First-principles data

Task: estimate the DFT (PBEsol) result for a nanosheet of Sn3S2Te3Se (remark: doubtful: the gap is so narrow that the bands may be crossed or inverted).
Answer: calculated band gap 0.13 eV